Calculations on cubic Cu8Se3O (F-43m) with vdW-DF3-opt1 (remark: doubtful: the cell and its end members may not have kept one structure) yield a formation energy referenced to the Pn-3m phases of Cu2O and Cu2Se of 87.06 meV atom⁻¹.

Calculations on cubic Cu8SeO3 (F-43m) with r2SCAN0 (remark: doubtful: the cell and its end members may not have kept one structure) yield a formation energy referenced to the Pn-3m phases of Cu2O and Cu2Se of 104.5 meV atom⁻¹.